Simulation summary

LiAg2, slab cut parallel to the (001) plane, ~14 Å thick ({0001} of the parent hexagonal lattice), outermost Ag replaced by Cd | PBEsol | ⟨d_NN⟩ 2.747 angstrom | separation of the outermost nuclei along the surface normal 11.79 angstrom | first-neighbor distance from a substitutional site to the film's host atoms 2.804 angstrom
Na2HgSI (P4/mmm) | PBE | compression modulus 21 GPa